DFT results

At the HSE06 level, hexagonal Nb₄SiC₂P [#187] (remark: doubtful: it includes the strain energy of another functional's geometry) shows a ΔHf of -0.82 eV per atom. According to HSE06, tetragonal Be₂ZnSe₂Te [#119] has a ΔHf of -0.74 eV per atom. According to PBEsol, trigonal Sc₃Zn₂Ga [#164] has a ΔHf of -0.49 eV per atom. According to HSE06, tetragonal FeRh₃Al₂ [#123] has a ΔHf of -1.09 eV per atom. According to r2SCAN+D3(BJ)-ATM, monoclinic TaNS [#12] has a ΔHf of -1.01 eV per atom. At the r2SCAN level, Cd2AlBiO6 [R3] shows a ΔHf of -1.63 eV per atom. According to vdW-DF-cx, trigonal TiAl₂Si₂ [#164] (remark: doubtful: it includes the strain energy of another functional's geometry) has a ΔHf of -0.12 eV per atom. At the MS-PBEl level, rhombohedral Pt₄Si₃Ge [#160] shows a ΔHf of -0.48 eV per atom. At the vdW-DF2 level, monoclinic LuNbS₄ [#13] (remark: doubtful: it includes the strain energy of another functional's geometry) shows a ΔHf of -1.47 eV per atom. According to r2SCAN, tetragonal NaTiSe₂ [#119] has a ΔHf of -1.17 eV per atom. According to LDA, hexagonal Mo₅As₂P₃ [#187] has a ΔHf of -0.59 eV per atom. At the PBEsol level, PbTaO3 [Pm-3m] shows a ΔHf of -2.10 eV per atom.